Computed values

HSE predicts that rhombohedral AsInTeZn in R3m has a calculated band-gap energy of 1.02 eV.
GGA-PBEsol gives the (211) surface of Ni8Si in I4/mmm a surface energy of 2.58 J m⁻².
HSE gives Ca2ZrTiSi2O10 in P-1 a cell volume per atom of 12.1 Å³ per atom.
HSE06+D3 gives cubic As₃BiGa₄ in P-43m a calculated band-gap energy of 0.45 eV.
r²SCAN gives wurtzite BeO in P63mc a high-frequency dielectric constant ε_∞ (r2SCAN) of 2.95. When BeO (P63mc) is measured, the electronic permittivity is 3 (optical dielectric constant).
r²SCAN predicts that the (0001) surface of akimotoite (MgSiO3) in R-3 has a VBM depth below vacuum of 5.22 eV.
GW (G₀W₀@r²SCAN) gives orthorhombic PbS in Cmcm (start: r²SCAN) a calculated band-gap energy of 1.69 eV. In experiments on PbS (phase not stated), the band gap is 0.41 eV (bulk value).
the study of doping limits (r²SCAN, against HSE06's band edges) gives orthorhombic Ge₃NaP₃ in Pmc2₁ a CBM energy minus n-type Fermi-level pinning energy of 0.07 eV, a p-type doping limit above the VBM of 0.71 eV and a lower of the n-type and p-type doping limits of 0.07 eV.
r²SCAN predicts that monoclinic Ba₁₉In₉N₉ in C2/m has a mass density of 5.38 g/cc, an E_compound − E_competing phases of 9 meV atom⁻¹, an E_coh of 3.42 eV/atom and a N(E_F) of 0.30 per eV per atom.
r²SCAN+U predicts that Ca3Fe2Re2O12 in P1 has a bulk modulus B of 128 GPa.
r²SCAN gives tetragonal BiNPr₂ in P4/nmm a cell volume per atom of 27.0 Å³ per atom.
r²SCAN+U with 3 eV on Ti gives orthorhombic O₅Sc₂Ti in Cmc2₁ (element: O, u: Ti 3) a surface oxygen vacancy formation energy of 5.12 eV.
r²SCAN gives monoclinic Al₂InP₃ in Cc an E_form of -0.62 eV/atom.
RPBE gives cubic SSe₇Zn₈ (110) in F-43m a H adsorption energy (RPBE) of 1.70 eV.
RPBE predicts that Ti3B3N in Cmcm (compare: mixture) has an E_g (RPBE) of 0.00 eV.
r²SCAN gives Ce2Fe12Co5 in R-3m a cell volume per atom of 13.7 Å³ per atom.
r²SCAN gives tetragonal Ag₃BaSi (201) in P4/nmm (remark: on (201), next to Ag, Ba and Si) a N₂ dissociation barrier relative to the adsorbed molecule at the r2SCAN level of 2.10 eV, a final-state energy for N₂ dissociation onto adjacent sites (r2SCAN) of -0.29 eV and a r2SCAN TS energy for N₂ dissociation relative to the gas-phase molecule and clean surface of 1.920 eV.
r²SCAN+rVV10 predicts that cubic CGaY₃ in Pm-3m (element: H) has an average binding energy of interstitial H of 0.33 eV, a volumetric strain ΔV/V_0 due to filling with H of -0.3 % and an inserted H per f.u. of 1.
r²SCAN+U predicts that triclinic CuNi₇O₄₈Ta₁₆ (010) in P-1 has a surface energy of 1.40 J m⁻².
r²SCAN gives tetragonal Ge₂Th₃ (211) in P4/mbm a work function Φ of 3.19 eV.
r²SCAN+rVV10 gives trigonal Ga₄K₂O₇ in P-31m a mass density of 5.07 g/cc, an E_compound − E_competing phases of -22 meV atom⁻¹ and an E_coh of 4.71 eV/atom.
r²SCAN+rVV10 predicts that hexagonal Bi₃Hf₄Te in P-6m2 has an E_form of -0.27 eV/atom.
r²SCAN gives the (10-10) surface of CoIn8 in P-62m a surface energy of 0.49 J m⁻².
r²SCAN+rVV10 predicts that rhombohedral AuPSi in R3m has an E_form of -0.21 eV/atom.
r²SCAN predicts that O as a dilute alloying solute in monoclinic C₅NbZr₅ in C2/m has an E_sol(O_C) of -5.41 eV, a ΔH_sol(O on C site) at saturation of 0.38 eV and a volume change per O atom substituting for C of -0.1 Å3.
r²SCAN+rVV10 predicts that the (01-1) surface of Fe4Ni3 in P-1 has a surface energy of 2.79 J m⁻².
r²SCAN gives tetragonal CoPdV₆ in P4/mmm a modulus of rigidity (G) of 58 GPa and a Young's modulus of 156 GPa.
r²SCAN+rVV10 predicts that orthorhombic OSb₂Sr₃ in Cmcm has a net magnetic moment μ of 0.00 μ_B/atom.
r²SCAN+D4 predicts that rhombohedral As₂STe₂ in R-3m has an E_form of -0.03 eV/atom.
r²SCAN gives Heusler AlHfNi₂ (110) in Fm-3m (remark: on (110), C next to Hf, H to Hf and Ni) a CH₄ dissociation barrier relative to the adsorbed molecule at the r2SCAN level of 0.78 eV, a dissociative adsorption barrier of gas-phase CH₄ (r2SCAN) of 0.511 eV, a final-state energy for CH₄ dissociation onto adjacent sites (r2SCAN) of -0.37 eV and a r2SCAN TS energy for CH₄ dissociation relative to the gas-phase molecule and clean surface of 0.51 eV.
r²SCAN+rVV10 gives rhombohedral Ac₂InTe in R-3m a mass density of 7.48 g/cc, an E_compound − E_competing phases of 95 meV atom⁻¹, an E_coh of 4.32 eV/atom and a N(E_F) of 0.49 per eV per atom.
r²SCAN+rVV10 gives rhombohedral BaGe₇P₁₂ in R-3 a modulus of rigidity (G) of 22 GPa and a Young's modulus of 54 GPa.